Relaxed structures from a DFT study of these cases:
- an O vacancy with added N near the interface of orthorhombic Hf0.5Zr0.5O2(100) on amorphous Al2O3
- an O vacancy near the interface of orthorhombic Hf0.5Zr0.5O2(100) on amorphous Al2O3

They can include metastable forms and reference structures, such as a clean host or a free molecule. Learned potentials proposed many of the starting structures, and made any amorphous part.

A periodic cell (Al54Hf25NO180Zr25, charge +3), relaxed in r2SCAN:
285
Lattice="11.3069 0 0 0.0483 11.343 0 0 0 24.4208" pbc="T T T"
O 6.197 1.574 0.105
O 7.095 3.957 0.092
O 8.605 6.123 0.145
O 3.614 8.179 0.11
O 7.483 8.71 0.11
O 4.487 10.753 0.094
O 1.382 3.4 0.186
O 4.677 4.471 0.221
O 10.068 10.083 0.376
O 8.93 2.164 0.454
O 11.112 6.444 0.515
O 1.803 10.98 0.527
Zr 6.416 11.076 0.936
Zr 4.131 6.378 1.044
Zr 1.903 1.636 1.147
Zr 8.861 4.264 1.141
Zr 11.086 8.321 1.217
Hf 1.065 5.064 1.415
Hf 9.86 0.616 1.534
Hf 5.535 3.031 1.451
Hf 7.528 7.217 1.483
Hf 3.237 9.726 1.456
O 3.781 1.805 1.816
O 8.163 10.941 1.967
O 10.642 4.025 2.069
O 1.533 8.595 2.064
O 5.916 6.166 2.22
O 9.428 7.921 2.405
O 0.397 1.13 2.496
O 2.786 5.632 2.527
O 5.071 10.211 2.479
O 7.303 3.408 2.569
O 6.064 1.205 2.699
O 3.851 7.993 2.727
O 1.623 3.384 2.786
O 8.363 5.673 2.781
O 10.567 10.269 2.848
O 0.365 6.401 3.098
O 7.078 8.542 3.091
O 2.631 10.939 3.124
O 9.381 1.762 3.201
O 4.869 3.928 3.219
Zr 4.338 0.648 3.701
Zr 8.784 9.662 3.676
Zr 11.133 2.888 3.767
Zr 6.582 5.125 3.84
Zr 2.1 7.433 3.771
Hf 9.871 6.377 4.046
Hf 7.546 1.851 4.051
Hf 3.061 4.086 4.092
Hf 5.311 8.666 4.065
Hf 0.79 10.898 4.08
O 3.163 2.023 4.636
O 0.933 8.864 4.648
O 7.711 11.125 4.622
O 10.002 4.348 4.664
O 5.435 6.623 4.689
O 0.14 1.277 5.133
O 2.404 5.827 5.12
O 9.207 8.098 5.075
O 4.674 10.4 5.133
O 6.929 3.535 5.185
O 5.785 1.315 5.359
O 1.29 3.558 5.403
O 8.081 5.829 5.364
O 3.535 8.141 5.382
O 10.35 10.378 5.427
O 8.841 2.033 5.82
O 4.329 4.298 5.842
O 11.122 6.581 5.813
O 6.618 8.865 5.777
O 2.075 11.083 5.848
Zr 6.507 10.913 6.348
Zr 1.941 1.789 6.38
Zr 8.746 4.09 6.381
Zr 4.223 6.373 6.37
Zr 10.994 8.642 6.376
Hf 7.762 7.43 6.65
Hf 9.97 0.618 6.703
Hf 5.489 2.888 6.708
Hf 0.967 5.161 6.682
Hf 3.264 9.717 6.724
O 6.07 6.271 7.244
O 3.782 1.723 7.312
O 10.582 4.041 7.323
O 1.53 8.62 7.315
O 8.306 10.819 7.301
O 0.442 1.109 7.741
O 7.239 3.443 7.747
O 2.724 5.671 7.698
O 9.505 7.949 7.739
O 5.056 10.214 7.824
O 6.158 1.175 8.017
O 1.619 3.388 8.033
O 8.457 5.671 7.984
O 3.921 7.963 8.001
O 10.616 10.196 8.046
O 7.137 8.497 8.385
O 9.403 1.848 8.451
O 4.901 4.008 8.504
O 0.401 6.304 8.475
O 2.693 10.818 8.542
Zr 4.403 0.611 9.012
Zr 11.098 2.905 9.011
Zr 6.61 5.216 8.98
Zr 2.131 7.407 8.962
Zr 8.764 9.698 9.055
Hf 7.596 1.965 9.34
Hf 3.089 4.024 9.303
Hf 9.891 6.401 9.295
Hf 0.79 10.811 9.254
Hf 5.383 8.61 9.368
O 3.238 2.011 9.947
O 5.386 6.584 9.902
O 0.95 8.807 9.949
O 7.843 11.317 9.911
O 10.12 4.428 10.077
O 2.529 5.758 10.212
O 0.174 1.198 10.288
O 7.055 3.676 10.327
O 9.395 8.133 10.374
O 8.063 5.979 10.528
O 4.785 10.353 10.569
O 5.79 1.419 10.693
O 1.307 3.515 10.694
O 3.496 8.108 10.673
O 10.374 10.432 10.684
O 7.028 9.042 10.787
O 8.911 2.124 11.146
O 4.402 4.269 11.345
O 11.064 6.647 11.286
O 2.089 10.898 11.258
Zr 1.887 1.589 11.453
Zr 8.573 4.234 11.648
Zr 3.99 6.269 11.608
Zr 11.107 8.746 11.631
Zr 6.681 10.974 11.579
Hf 7.98 7.535 11.846
Hf 0.668 5.001 11.908
Hf 10.057 0.743 12.029
Hf 3.387 9.586 12.052
Hf 5.288 2.685 12.288
O 5.93 7.219 12.294
O 8.513 10.834 12.65
O 2.217 5.992 12.662
O 3.371 1.893 12.763
O 10.341 4.138 12.766
O 1.503 8.619 12.848
O 0.427 1.671 12.886
O 7.104 3.317 12.984
O 5.663 9.552 13.007
O 8.156 5.835 13.092
O 5.975 0.772 13.196
O 9.463 8.213 13.23
N 6.421 8.384 13.207
O 10.991 10.354 13.31
O 3.78 7.623 13.44
O 1.324 3.907 13.84
O 9.497 1.878 13.91
O 3.069 10.34 13.945
Al 10.977 2.949 13.989
Al 9.311 9.922 14.023
Al 2.786 2.84 14.144
Al 2.063 7.119 14.083
O 4.381 3.607 14.19
Al 7.986 2.63 14.338
Al 5.306 7.399 14.259
Al 1.284 9.896 14.26
O 0.268 6.42 14.554
Al 6.452 0.172 14.796
Al 7.682 5.592 14.77
O 5.857 5.827 14.788
Al 10.098 7.379 14.801
O 7.917 10.396 15.148
Al 4.375 4.916 15.302
O 2.756 5.729 15.27
O 1.78 8.418 15.341
Al 4.119 9.851 15.294
O 7.073 1.659 15.421
O 8.185 4.038 15.394
Al 0.967 4.948 15.433
O 2.15 2.188 15.543
O 10.226 9.041 15.465
O 10.84 3.825 15.63
O 8.774 6.647 15.696
O 5.159 8.394 15.656
O 0.88 10.966 15.672
O 5.14 11.181 15.838
Al 1.628 0.966 16.573
Al 9.407 3.873 16.72
Al 11.117 9.99 16.678
O 3.203 9.967 16.759
Al 8.245 10.21 16.916
O 4.367 4.779 17.04
Al 7.347 1.893 17.131
Al 2.243 8.582 17.072
O 1.195 5.224 17.248
Al 6.072 8.098 17.195
O 9.085 2.231 17.327
O 6.598 6.387 17.428
O 7.817 8.573 17.363
O 9.818 10.843 17.425
Al 2.918 5.605 17.647
Al 4.364 11.069 17.594
O 7.289 0.197 17.684
O 6.464 3.186 17.718
Al 8.537 6.845 17.71
O 0.424 1.298 17.82
O 3.175 7.326 17.81
O 2.843 0.794 17.852
Al 5.923 4.779 17.928
O 0.767 9.16 17.887
O 9.025 5.054 17.965
O 5.342 9.446 18.018
O 10.326 7.161 18.233
Al 10.056 1.091 18.354
Al 0.195 5.856 18.588
O 5.111 0.386 19.023
Al 1.652 1.108 19.207
Al 0.04 8.318 19.339
Al 6.919 0.112 19.427
O 3.132 5.345 19.418
O 1.231 6.99 19.466
O 5.874 4.872 19.678
O 7.991 6.778 19.696
Al 5.027 9.197 19.709
O 10.226 2.17 19.81
O 1.697 2.86 19.77
O 10.861 4.764 19.8
Al 3.072 7.233 19.848
O 8.881 0.214 19.864
O 5.037 7.45 19.867
O 3.245 9.177 19.897
Al 9.059 5.136 19.985
O 0.544 11.187 20.014
O 9.819 8.9 20.141
O 8.12 3.719 20.327
Al 3.078 3.861 20.322
Al 6.325 6.398 20.347
O 6.875 1.622 20.35
O 4.476 2.826 20.398
Al 0.111 3.239 20.445
O 6.455 10.052 20.366
O 2.781 0.525 20.5
Al 4.449 1.081 20.481
Al 8.636 2.014 20.637
Al 6.296 3.351 20.558
Al 10.27 10.581 20.669
Al 2.054 10.235 20.767
O 0.82 8.924 20.978
Al 8.902 7.701 21.159
O 9.307 6 21.579
O 3.037 7.17 21.816
O 5.005 0.298 21.984
O 2.532 4.294 21.986
O 7.731 8.701 22.043
O 0.236 2.775 22.144
O 6.417 6.226 22.081
Al 6.329 10.316 22.118
O 6.272 3.483 22.337
O 8.766 2.045 22.396
O 0.459 6.347 22.44
Al 0.267 8.104 22.422
O 2.767 10.108 22.436
O 10.277 10.576 22.412
O 5.283 8.895 22.51
Al 2.119 5.902 22.661
Al 3.583 8.565 22.811
Al 1.802 2.983 22.95
O 9.862 7.994 22.91
Al 3.642 0.141 23.125
Al 6.568 7.774 23.099
Al 10.051 6 23.3
O 2.737 1.6 23.409
Al 10.199 2.468 23.412
Al 6.052 4.959 23.422
Al 8.839 9.587 23.411
O 7.447 10.889 23.381
Al 7.356 2.457 23.462
O 10.024 4.221 23.777
O 0.813 8.939 23.834
Al 0.244 10.682 23.82
O 11.139 1.101 24.242
O 5.908 6.681 24.328
O 2.398 5.842 24.387

A periodic cell (Al54Hf25NO180Zr25, charge +3), relaxed in r2SCAN:
285
Lattice="11.3069 0 0 0.0483 11.343 0 0 0 24.4208" pbc="T T T"
O 6.198 1.579 0.102
O 7.097 3.961 0.088
O 8.606 6.13 0.145
O 3.616 8.185 0.109
O 7.486 8.716 0.11
O 4.487 10.76 0.093
O 1.386 3.404 0.184
O 4.679 4.476 0.218
O 10.068 10.09 0.373
O 8.93 2.17 0.451
O 11.113 6.45 0.514
O 1.801 10.985 0.53
Zr 6.418 11.08 0.929
Zr 4.133 6.383 1.041
Zr 1.904 1.64 1.145
Zr 8.86 4.271 1.138
Zr 11.087 8.328 1.215
Hf 5.535 3.037 1.449
Hf 1.066 5.07 1.412
Hf 9.861 0.623 1.531
Hf 7.528 7.225 1.484
Hf 3.238 9.732 1.455
O 3.781 1.811 1.818
O 8.163 10.947 1.966
O 10.643 4.029 2.064
O 1.534 8.601 2.061
O 5.914 6.176 2.221
O 9.427 7.93 2.407
O 0.398 1.139 2.496
O 2.785 5.641 2.526
O 5.071 10.22 2.481
O 7.302 3.417 2.568
O 6.064 1.213 2.697
O 3.852 8.002 2.728
O 1.623 3.393 2.785
O 8.361 5.681 2.78
O 10.569 10.276 2.844
O 0.362 6.407 3.097
O 7.078 8.547 3.098
O 2.632 10.945 3.126
O 9.379 1.767 3.2
O 4.868 3.937 3.216
Zr 4.339 0.656 3.7
Zr 8.786 9.673 3.675
Zr 11.131 2.899 3.763
Zr 6.578 5.137 3.838
Zr 2.1 7.44 3.768
Hf 7.543 1.86 4.048
Hf 9.867 6.39 4.045
Hf 3.06 4.097 4.091
Hf 5.308 8.676 4.068
Hf 0.791 10.907 4.078
O 3.161 2.03 4.638
O 0.929 8.873 4.644
O 7.702 11.131 4.622
O 9.993 4.358 4.655
O 5.429 6.632 4.69
O 0.14 1.288 5.132
O 2.402 5.838 5.121
O 9.202 8.111 5.079
O 4.672 10.411 5.143
O 6.925 3.547 5.184
O 5.783 1.326 5.356
O 1.287 3.568 5.399
O 8.075 5.846 5.365
O 3.531 8.153 5.382
O 10.347 10.39 5.417
O 8.838 2.045 5.813
O 4.324 4.307 5.843
O 11.117 6.59 5.81
O 6.605 8.872 5.793
O 2.07 11.089 5.857
Zr 1.94 1.801 6.378
Zr 8.74 4.105 6.374
Zr 4.22 6.386 6.373
Zr 10.996 8.651 6.365
Zr 6.501 10.924 6.351
Hf 9.971 0.634 6.69
Hf 5.488 2.9 6.706
Hf 0.963 5.17 6.681
Hf 7.755 7.442 6.663
Hf 3.261 9.721 6.733
O 6.068 6.282 7.247
O 3.78 1.727 7.316
O 10.576 4.042 7.304
O 1.526 8.621 7.311
O 8.311 10.83 7.287
O 0.442 1.12 7.741
O 7.24 3.452 7.748
O 2.72 5.679 7.7
O 9.508 7.963 7.746
O 5.054 10.226 7.853
O 6.155 1.184 8.009
O 1.614 3.401 8.031
O 8.451 5.686 7.985
O 3.915 7.97 8
O 10.626 10.206 8.025
O 9.398 1.843 8.446
O 7.144 8.516 8.415
O 4.898 4.018 8.498
O 0.385 6.306 8.474
O 2.692 10.819 8.56
Zr 4.397 0.631 9.014
Zr 11.085 2.925 9.001
Zr 6.611 5.22 8.984
Zr 2.121 7.41 8.962
Zr 8.802 9.716 9.027
Hf 7.591 1.968 9.336
Hf 3.086 4.044 9.303
Hf 9.876 6.414 9.306
Hf 0.782 10.845 9.252
Hf 5.379 8.627 9.386
O 3.216 2.02 9.937
O 5.391 6.602 9.894
O 7.81 11.293 9.892
O 10.083 4.427 10.045
O 0.943 8.822 9.954
O 2.51 5.766 10.218
O 0.149 1.234 10.288
O 7.045 3.674 10.329
O 9.339 8.148 10.392
O 8.051 5.972 10.541
O 10.35 10.451 10.649
O 5.777 1.426 10.677
O 1.292 3.539 10.693
O 3.492 8.105 10.652
O 4.74 10.368 10.661
O 6.908 9.006 10.874
O 8.883 2.112 11.142
O 1.981 10.934 11.236
O 4.386 4.268 11.316
O 11.061 6.658 11.263
Zr 1.866 1.642 11.453
Zr 4.038 6.291 11.604
Zr 11.055 8.759 11.614
Zr 6.681 10.989 11.571
Zr 8.582 4.231 11.651
Hf 0.709 5.045 11.91
Hf 7.925 7.507 11.885
Hf 10.054 0.756 12.03
Hf 3.23 9.603 11.989
Hf 5.289 2.706 12.274
O 5.939 7.007 12.406
O 8.519 10.837 12.637
O 3.372 1.904 12.75
O 10.376 4.142 12.726
O 2.262 6.011 12.672
O 1.46 8.621 12.835
O 0.426 1.674 12.898
O 7.099 3.338 12.985
O 8.226 5.818 13.119
O 5.995 0.794 13.189
O 9.464 8.213 13.221
O 5.912 9.617 13.232
O 10.984 10.37 13.294
O 3.799 7.7 13.412
N 6.612 8.545 13.412
O 1.342 3.916 13.834
O 9.489 1.905 13.889
O 3.077 10.332 13.902
Al 10.98 2.969 13.974
Al 9.32 9.925 14.016
Al 2.802 2.848 14.142
Al 2.097 7.132 14.084
O 4.389 3.627 14.175
Al 5.364 7.373 14.169
Al 7.975 2.638 14.337
Al 1.273 9.898 14.259
O 0.285 6.421 14.534
Al 6.463 0.175 14.789
Al 7.698 5.585 14.785
O 5.886 5.82 14.83
Al 10.108 7.372 14.786
O 7.948 10.416 15.15
Al 4.395 4.93 15.305
O 2.774 5.746 15.269
O 1.787 8.426 15.327
Al 4.13 9.81 15.258
O 7.071 1.664 15.424
O 8.194 4.03 15.406
Al 0.982 4.957 15.424
O 10.252 9.039 15.446
O 2.174 2.19 15.541
O 10.851 3.833 15.618
O 5.142 8.338 15.621
O 8.795 6.645 15.702
O 0.882 10.971 15.663
O 5.151 11.15 15.813
Al 1.638 0.967 16.565
Al 9.425 3.871 16.721
O 3.211 9.962 16.724
Al 11.125 9.987 16.674
Al 8.253 10.211 16.918
O 4.37 4.771 17.043
Al 7.358 1.896 17.132
Al 2.255 8.582 17.064
O 1.2 5.23 17.241
Al 6.071 8.082 17.154
O 9.098 2.227 17.324
O 7.819 8.57 17.34
O 6.612 6.382 17.438
O 9.829 10.835 17.428
Al 2.924 5.605 17.646
Al 4.373 11.053 17.568
O 7.296 0.198 17.68
O 6.473 3.182 17.73
Al 8.544 6.845 17.706
O 2.849 0.778 17.844
O 0.434 1.302 17.812
O 3.177 7.325 17.81
Al 5.928 4.777 17.929
O 0.779 9.159 17.879
O 9.044 5.053 17.966
O 5.346 9.429 17.991
O 10.332 7.166 18.232
Al 10.068 1.087 18.353
Al 0.198 5.857 18.585
O 5.113 0.367 19.009
Al 1.661 1.105 19.198
Al 0.047 8.319 19.335
Al 6.924 0.108 19.421
O 3.135 5.344 19.417
O 1.234 6.99 19.466
O 5.876 4.872 19.68
O 7.998 6.779 19.696
Al 5.033 9.195 19.684
O 10.233 2.168 19.808
O 1.704 2.857 19.765
O 10.87 4.765 19.801
Al 3.077 7.234 19.845
O 8.885 0.213 19.861
O 5.036 7.451 19.87
O 3.25 9.18 19.886
Al 9.066 5.135 19.984
O 0.549 11.187 20.003
O 9.825 8.901 20.14
O 6.877 1.618 20.344
O 8.125 3.717 20.323
Al 3.084 3.859 20.318
Al 6.329 6.401 20.343
O 4.481 2.821 20.388
Al 0.118 3.237 20.441
O 6.46 10.044 20.354
O 2.786 0.526 20.494
Al 4.456 1.074 20.466
Al 8.641 2.012 20.633
Al 6.3 3.35 20.551
Al 10.277 10.582 20.665
Al 2.061 10.236 20.761
O 0.826 8.927 20.975
Al 8.907 7.702 21.155
O 9.312 6.001 21.579
O 3.04 7.174 21.815
O 5.012 0.296 21.974
O 2.538 4.295 21.983
O 7.736 8.705 22.041
O 0.24 2.778 22.142
O 6.422 6.23 22.079
Al 6.335 10.312 22.108
O 6.273 3.484 22.332
O 8.769 2.048 22.392
O 0.463 6.351 22.44
Al 0.272 8.108 22.42
O 2.773 10.111 22.432
O 10.282 10.581 22.408
O 5.289 8.898 22.514
Al 2.122 5.904 22.657
Al 3.588 8.568 22.808
Al 1.807 2.985 22.947
O 9.866 7.998 22.908
Al 3.649 0.145 23.116
Al 6.573 7.776 23.097
Al 10.054 6.005 23.298
O 2.74 1.601 23.407
Al 10.202 2.474 23.408
Al 6.055 4.962 23.416
Al 8.842 9.592 23.407
O 7.448 10.892 23.375
Al 7.358 2.461 23.457
O 10.025 4.226 23.776
O 0.814 8.945 23.833
Al 0.246 10.688 23.818
O 11.141 1.107 24.241
O 5.91 6.685 24.326
O 2.4 5.846 24.384

A periodic cell (Al54Hf25NO180Zr25, charge +4, net moment 1 μB), relaxed in r2SCAN:
285
Lattice="11.3069 0 0 0.0483 11.343 0 0 0 24.4208" pbc="T T T"
O 6.204 1.596 0.073
O 7.116 3.969 0.053
O 8.632 6.128 0.137
O 3.637 8.189 0.099
O 7.544 8.707 0.092
O 4.515 10.77 0.086
O 1.396 3.413 0.169
O 4.702 4.492 0.213
O 10.095 10.095 0.359
O 8.992 2.181 0.486
O 11.138 6.471 0.497
O 1.832 10.993 0.52
Zr 6.437 11.094 0.925
Zr 4.147 6.387 1.041
Zr 1.916 1.649 1.133
Zr 8.876 4.256 1.13
Zr 11.107 8.344 1.227
Hf 5.54 3.036 1.436
Hf 1.075 5.073 1.398
Hf 3.255 9.73 1.442
Hf 9.88 0.614 1.524
Hf 7.55 7.215 1.48
O 3.795 1.807 1.805
O 8.183 10.937 1.962
O 10.654 4.05 2.077
O 1.555 8.601 2.071
O 5.926 6.173 2.225
O 9.44 7.909 2.392
O 0.412 1.119 2.485
O 7.311 3.396 2.545
O 2.793 5.625 2.516
O 5.088 10.198 2.461
O 6.074 1.195 2.674
O 3.863 7.979 2.726
O 1.634 3.37 2.764
O 8.365 5.663 2.777
O 10.592 10.235 2.832
O 0.376 6.404 3.086
O 7.092 8.534 3.086
O 2.646 10.928 3.118
O 9.396 1.746 3.2
O 4.877 3.927 3.207
Zr 4.354 0.62 3.685
Zr 8.805 9.638 3.671
Zr 11.144 2.87 3.751
Zr 6.593 5.105 3.831
Zr 2.113 7.408 3.768
Hf 7.557 1.819 4.029
Hf 9.88 6.348 4.037
Hf 3.065 4.065 4.073
Hf 5.324 8.632 4.054
Hf 0.808 10.866 4.063
O 3.18 2.003 4.627
O 7.712 11.092 4.619
O 9.998 4.316 4.657
O 5.465 6.593 4.718
O 0.958 8.841 4.659
O 0.15 1.24 5.117
O 2.413 5.794 5.122
O 9.207 8.059 5.057
O 4.678 10.356 5.109
O 6.927 3.495 5.16
O 5.785 1.27 5.343
O 1.287 3.527 5.379
O 8.084 5.793 5.389
O 3.554 8.089 5.394
O 10.347 10.331 5.412
O 8.856 1.998 5.797
O 4.33 4.263 5.836
O 11.133 6.54 5.788
O 6.623 8.827 5.782
O 2.089 11.053 5.834
Zr 6.498 10.862 6.338
Zr 1.946 1.761 6.351
Zr 8.749 4.033 6.364
Zr 4.228 6.319 6.381
Zr 10.988 8.585 6.362
Hf 9.983 0.578 6.672
Hf 5.469 2.832 6.677
Hf 0.963 5.12 6.674
Hf 7.722 7.381 6.671
Hf 3.235 9.664 6.701
O 3.758 1.7 7.314
O 10.575 3.986 7.317
O 6.059 6.218 7.305
O 1.532 8.544 7.314
O 8.305 10.851 7.307
O 0.458 1.049 7.733
O 7.231 3.336 7.711
O 2.718 5.616 7.723
O 9.479 7.882 7.699
O 5.004 10.168 7.792
O 6.094 1.091 7.993
O 1.617 3.339 8.009
O 8.419 5.585 8.036
O 10.633 10.14 8.036
O 3.92 7.872 8.053
O 9.405 1.757 8.434
O 0.371 6.27 8.43
O 7.122 8.584 8.394
O 4.888 3.975 8.495
O 2.665 10.748 8.526
Zr 4.338 0.558 9.02
Zr 11.142 2.795 8.971
Zr 6.63 5.046 8.99
Zr 2.102 7.34 8.97
Zr 8.806 9.656 9.013
Hf 7.571 1.753 9.253
Hf 3.072 3.959 9.321
Hf 9.876 6.308 9.297
Hf 5.345 8.648 9.342
Hf 0.808 10.768 9.274
O 3.149 1.926 9.951
O 5.894 6.704 9.994
O 0.942 8.768 9.957
O 7.693 11.135 9.967
O 10.212 4.28 10.074
O 0.139 1.119 10.319
O 7.022 3.433 10.298
O 2.42 5.675 10.256
O 9.18 7.998 10.265
O 4.673 10.317 10.545
O 5.677 1.323 10.715
O 1.31 3.409 10.71
O 8.188 5.615 10.69
O 3.554 7.969 10.708
O 10.3 10.322 10.693
O 8.888 1.88 11.037
O 6.755 8.986 11.008
O 11.124 6.622 11.092
O 4.35 4.257 11.192
O 2.025 10.869 11.253
Zr 1.851 1.522 11.537
Hf 7.383 7.231 11.511
Zr 8.704 3.794 11.586
Zr 11.039 8.608 11.586
Zr 6.501 10.935 11.707
Hf 0.682 4.987 11.793
Zr 3.851 6.205 11.758
Hf 10.007 0.557 12.042
Hf 3.351 9.517 12.114
Hf 5.314 2.767 12.187
O 5.69 6.774 12.462
O 2.087 6.032 12.748
O 9.329 7.665 12.738
O 3.386 1.978 12.767
O 10.307 4.383 12.75
O 8.422 10.81 12.757
O 0.259 1.627 12.931
O 7.03 3.674 12.934
O 1.365 8.601 12.882
O 6.126 1.005 13.225
O 5.224 9.708 13.193
O 10.819 10.245 13.393
O 3.653 7.703 13.56
O 9.241 2.279 13.696
O 1.263 3.9 13.77
N 8.681 8.17 13.763
Al 10.865 3.067 13.906
O 7.545 7.434 13.887
O 2.875 10.454 13.889
O 4.345 3.888 14.023
Al 5.42 7.708 13.971
Al 2.821 2.998 14.103
Al 1.945 7.165 14.194
Al 9.21 9.985 14.231
Al 1.191 9.947 14.277
Al 7.813 3.039 14.376
Al 6.552 0.438 14.847
O 5.742 6.106 14.884
O 0.262 6.441 14.884
Al 4.316 10.041 14.954
Al 4.361 5.116 15.249
O 7.969 10.664 15.315
O 2.687 5.757 15.35
Al 7.429 6.078 15.447
O 1.528 8.5 15.422
O 7.058 1.962 15.488
O 8.072 4.412 15.466
Al 0.981 4.875 15.479
O 5.481 8.631 15.472
O 2.296 2.493 15.626
O 10.785 3.837 15.592
O 0.879 11.174 15.631
O 10.207 9.225 15.727
O 5.131 0.055 15.762
Al 10.566 7.458 15.95
O 8.944 6.782 16.006
Al 1.715 1.157 16.495
O 3.357 9.979 16.466
Al 9.389 4.088 16.691
Al 11.227 10.27 16.787
O 4.403 4.867 16.998
Al 2.341 8.729 17.012
Al 8.348 10.355 17.04
Al 6.149 8.273 17.064
Al 7.366 2.035 17.205
O 6.723 6.449 17.243
O 9.101 2.434 17.286
O 1.193 5.139 17.306
O 7.864 8.717 17.476
Al 4.406 11.098 17.46
Al 2.909 5.653 17.574
O 9.897 11.053 17.574
O 7.359 0.345 17.743
O 2.846 0.735 17.78
O 0.517 1.479 17.761
Al 8.598 6.987 17.849
O 3.137 7.384 17.759
O 6.493 3.292 17.868
Al 5.893 4.871 17.935
O 10.567 7.293 17.857
O 0.917 9.365 17.921
O 5.329 9.501 17.942
O 9.166 5.186 18.072
Al 10.161 1.366 18.234
Al 0.232 5.862 18.602
O 5.114 0.4 18.961
Al 1.711 1.133 19.171
O 3.152 5.398 19.368
Al 0.229 8.471 19.35
Al 6.924 0.156 19.462
O 1.229 7.029 19.468
Al 5.018 9.273 19.634
O 5.927 5.013 19.67
O 8.056 6.871 19.671
O 10.207 2.175 19.807
O 1.709 2.881 19.754
Al 3.109 7.266 19.819
O 5.071 7.521 19.801
O 3.247 9.215 19.847
O 10.908 4.798 19.854
Al 9.097 5.123 20.038
O 0.576 11.237 19.987
O 8.765 0.195 20.075
O 9.924 8.893 20.059
O 4.49 2.899 20.314
O 8.136 3.719 20.316
Al 3.076 3.912 20.285
O 6.432 10.07 20.34
Al 4.52 1.141 20.44
O 6.81 1.678 20.36
Al 6.366 6.523 20.369
O 2.841 0.576 20.462
Al 0.128 3.235 20.452
Al 6.298 3.432 20.494
Al 10.273 10.641 20.646
Al 8.603 1.988 20.667
Al 2.114 10.304 20.768
O 0.903 8.981 20.997
Al 8.986 7.755 21.179
O 9.312 6.028 21.582
O 3.08 7.195 21.791
O 5.046 0.341 21.962
O 2.534 4.318 21.956
O 7.774 8.751 22.009
O 0.245 2.764 22.139
O 6.472 6.29 22.08
Al 6.36 10.335 22.098
O 6.247 3.557 22.287
O 8.751 2.088 22.417
O 0.49 6.379 22.419
Al 0.32 8.136 22.421
O 2.829 10.143 22.421
O 10.331 10.582 22.391
O 5.329 8.919 22.523
Al 2.149 5.928 22.645
Al 3.628 8.589 22.803
Al 1.819 2.999 22.933
O 9.902 8.027 22.867
Al 3.696 0.18 23.115
Al 6.621 7.814 23.111
Al 10.086 6.016 23.308
O 2.765 1.623 23.394
Al 7.296 2.505 23.395
Al 10.207 2.478 23.427
Al 6.072 5.006 23.414
Al 8.873 9.623 23.398
O 7.468 10.902 23.379
O 10.061 4.237 23.772
O 0.851 8.955 23.841
Al 0.281 10.697 23.812
O 11.166 1.107 24.23
O 5.93 6.706 24.324
O 2.42 5.854 24.371
